First-principles data

Compound, Symmetry, Functional, Result
K2PbMnCl6, C2/m, r2SCAN+U+rVV10, DOS effective mass m_d* of the conduction band 2.8 m0; conduction band effective density of states N_c at room temperature 1.2e+20 per cm³; energy of the next same-spin conduction band above the lowest conduction band 0.17 eV; hole effective mass m_h* 2.4 m0; hole density-of-states effective mass 3.6 m0; effective valence band density of states (300 K) 1.7e+20 per cm³
ZrMo6S8, R-3, r²SCAN, DOS effective mass m_d* of the conduction band 2.8 m0; conduction band effective density of states N_c at room temperature 1.2e+20 per cm³; energy separation to the next conduction band 0.00 eV; hole effective mass m_h* 0.84 m0; hole density-of-states effective mass 3.9 m0; effective valence band density of states (300 K) 2e+20 per cm³
Ac3CuAl2O9, P-3m1, r²SCAN, DOS effective mass m_d* of the conduction band 1.8 m0; conduction band effective density of states N_c at room temperature 6.2e+19 per cm³; energy of the next same-spin conduction band above the lowest conduction band 0.23 eV; hole effective mass m_h* 1.6 m0; hole density-of-states effective mass 2.7 m0; effective valence band density of states (300 K) 1.1e+20 per cm³
PbPa2O6, P-3m1, r²SCAN, DOS effective mass m_d* of the conduction band 35 m0; conduction band effective density of states N_c at room temperature 5.3e+21 per cm³; energy separation to the next conduction band 0.00 eV; hole effective mass m_h* 2.0 m0; hole density-of-states effective mass 2.9 m0; effective valence band density of states (300 K) 1.2e+20 per cm³
KFe(SeO4)2, R-3, r2SCAN+U, DOS effective mass m_d* of the conduction band 14 m0; conduction band effective density of states N_c at room temperature 1.3e+21 per cm³; energy of the next same-spin conduction band above the lowest conduction band 0.00 eV; hole effective mass m_h* 6.7 m0; hole density-of-states effective mass 8.8 m0; effective valence band density of states (300 K) 6.5e+20 per cm³
Fr2LiMoF6, Fm-3m, r2SCAN+U, DOS effective mass m_d* of the conduction band 4.1 m0; conduction band effective density of states N_c at room temperature 2.1e+20 per cm³; energy of the next same-spin conduction band above the lowest conduction band 0.00 eV; energy separation to the opposite-spin conduction band minimum 0.07 eV; hole effective mass m_h* 19 m0; hole density-of-states effective mass 24 m0
silicon(IV) sulfide, C2, r2SCAN+rVV10, DOS effective mass m_d* of the conduction band 2.8 m0; conduction band effective density of states N_c at room temperature 1.2e+20 per cm³; energy separation to the next conduction band 0.16 eV; hole effective mass m_h* 1.7 m0; hole density-of-states effective mass 1.8 m0; effective valence band density of states (300 K) 6.2e+19 per cm³
SnGeMoO6, P42nm, r²SCAN, DOS effective mass m_d* of the conduction band 6.1 m0; conduction band effective density of states N_c at room temperature 3.8e+20 per cm³; energy of the next same-spin conduction band above the lowest conduction band 0.00 eV; hole effective mass m_h* 7.4 m0; hole density-of-states effective mass 9.5 m0; effective valence band density of states (300 K) 7.3e+20 per cm³
TlPrTe2, R-3m, r2SCAN+rVV10, DOS effective mass m_d* of the conduction band 2.0 m0; conduction band effective density of states N_c at room temperature 6.9e+19 per cm³; energy separation to the next conduction band 0.98 eV; hole effective mass m_h* 0.23 m0; hole density-of-states effective mass 0.22 m0; effective valence band density of states (300 K) 2.5e+18 per cm³
CaTiTeO6, P312, r²SCAN, DOS effective mass m_d* of the conduction band 1.1 m0; conduction band effective density of states N_c at room temperature 2.8e+19 per cm³; energy separation to the next conduction band 1.01 eV; hole effective mass m_h* 6.5 m0; hole density-of-states effective mass 13 m0; effective valence band density of states (300 K) 1.1e+21 per cm³
Na3MnNp2Se6, C2/m, r2SCAN+rVV10, DOS effective mass m_d* of the conduction band 10 m0; conduction band effective density of states N_c at room temperature 8.1e+20 per cm³; energy of the next same-spin conduction band above the lowest conduction band 0.01 eV; energy separation to the opposite-spin conduction band minimum 0.81 eV; hole effective mass m_h* 2.6 m0; hole density-of-states effective mass 2.9 m0
CsMn2PuCl8, R-3, r2SCAN+U+rVV10, DOS effective mass m_d* of the conduction band 29 m0; conduction band effective density of states N_c at room temperature 4e+21 per cm³; energy of the next same-spin conduction band above the lowest conduction band 0.00 eV; hole density-of-states effective mass 23 m0; effective valence band density of states (300 K) 2.8e+21 per cm³; E(VB) − E(VB−1) in the spin channel of the valence-band maximum 0.23 eV